DFT results

Q: What does r²SCAN give for a slab cut parallel to the (001) plane of Nb8Pd (about 14 Å thick ({110} on the underlying cubic axes), with Ta for the outermost Nb)?
A: The average DOS within approximately ±0.2 eV of the Fermi level is 1.009 states/eV per atom.

Q: What does GGA-PBEsol give for the (11-20) hexagonal MoN2V surface (space group No. 187) (7.0 Å film)?
A: The calculated band gap is 0.00 eV.

Task: estimate the HSE result for a neutral vacant In site (site 2 of 3) in monoclinic AlIn5P6 (space group No. 5) (36-atom cell, from the pure elements) (remark: doubtful: it includes the strain energy of another functional's geometry).
Answer: E_form 5.62 eV

Task: estimate the AM05 result for neutral interstitial Ga in tetragonal Ga12TiY3 (space group No. 123) (32-atom cell).
Answer: average DOS within approximately ±0.4 eV of the Fermi level 0.409 states/eV per atom

Task: estimate the r2SCAN+D3(BJ)-ATM+SOC result for the (10-10) surface of KSrSb (space group P63/mmc) (5.0 Å film).
Answer: electron affinity χ 3.29 eV

Task: estimate the BEEF-vdW result for orthorhombic Fe5RuSi3Ti3 (space group No. 44).
Answer: bulk modulus B 229 GPa

Task: estimate the GGA-PBEsol result for monoclinic ordered Hf0.5Ti1.5CN (space group No. 12).
Answer: average DOS within approximately ±0.4 eV of the Fermi level 0.328 states/eV per atom

Task: estimate the MACE-MPA-0 (machine-learned potential) result for orthorhombic BiLa3Sb3Y (space group No. 71).
Answer: formation energy per atom -1.18 eV atom⁻¹

Q: What does r²SCAN give for orthorhombic Al3Zn3Zr2 (space group No. 47)?
A: The volume is 16.6 Å3/atom.

Q: What does PET-OMat-S (machine-learned potential) give for rhombohedral Bi2CuK5 (space group No. 166)?
A: The volume is 39.0 Å3/atom.

Q: What does rigid-ion Morse (force field) give for the (100) K2NiF4-type Ba2O4Sn surface (8.3 Å film)?
A: The surface energy γ is 1.14 J/m².

Q: What does r2SCAN+SOC give for imiterite (Ag2HgS2) (space group No. 14)?
A: The calculated direct band gap is 0.907 eV.

Task: estimate the HSEsol result for the (010) surface of Ti4Ni2P3 (space group Amm2) (21.4 Å film) (remark: doubtful: the smearing may have much effect on the result).
Answer: WF 3.64 eV

Q: What does MACE-MPA-0 (machine-learned potential) give for Sb-site Pb in cubic SbSr4Te3 (space group No. 221) (1 in 4)?
A: The substitution energy is 1.23 eV.

Task: estimate the GGA-PBEsol result for the (010) orthorhombic GeZr surface (space group No. 63) (15.1 Å film).
Answer: average DOS within approximately ±0.2 eV of the Fermi level 0.553 states/eV per atom

Q: What does r²SCAN give for the (100) monoclinic CO5Sc5 surface (space group No. 12) (14.2 Å film)?
A: The WF is 2.04 eV.

Q: What does r²SCAN give for a neutral vacant Pt site (site 3 of 3) in monoclinic InPt5 (space group No. 12) (36-atom cell)?
A: The average DOS within approximately ±0.4 eV of the Fermi level is 0.814 states/eV per atom.

Task: estimate the HSE12 result for neutral Au on the In site in monoclinic Au6HfIn (space group No. 12) (32-atom cell).
Answer: average DOS within approximately ±0.4 eV of the Fermi level 0.221 states/eV per atom

Q: What does r2SCAN+rVV10 give for monoclinic Mo3Se4Te2 (space group No. 8)?
A: The hole effective mass (harmonic mean over directions) is 1.073 mₑ, the Hill-averaged shear modulus GH is 30.72 GPa, the Hill-averaged Young's modulus is 75.08 GPa and the νH is 0.222.

Q: What does r²SCAN give for Mg-site Al in tetragonal CaGa2Mg (space group No. 123) (1 in 8) (remark: doubtful)?
A: The substitution energy is 0.36 eV.

Task: estimate the r²SCAN result for Te-site As (site 2 of 4) in monoclinic Pb3SeSn2Te4 (space group No. 8) (1 in 12).
Answer: a-axis length 7.721 angstrom, b-axis lattice constant 4.498 angstrom, lattice parameter c 18.66 angstrom, average nearest-neighbor distance at the 6-coordinate dopant site 3.002 angstrom and ΔV/V (per-atom volumes) -2.112 %

Task: estimate the r2SCAN+rVV10 result for the (110) surface of Ru3Ir2NiAl2 (space group P4/mmm) (3.9 Å film).
Answer: WF 4.96 eV

Q: What does WC give for monoclinic ordered LaAs0.5Sb0.5 (space group No. 12)?
A: The calculated band gap is 0.00 eV.

Q: What does PBEsol+DMFT give for Ru substituting for In in wurtzite InN (space group P63mc) (1 in 24)?
A: The maximum long-time d-shell magnetic moment in the paramagnetic phase is 0.057 Bohr magnetons and the maximum short-time (τ = 0) d-shell moment is 1.371 Bohr magnetons.